tetragonal V2NbGa2 (No. 127) / BLYP / DOS within ~0.2 eV of EF: 0.543 states/eV per atom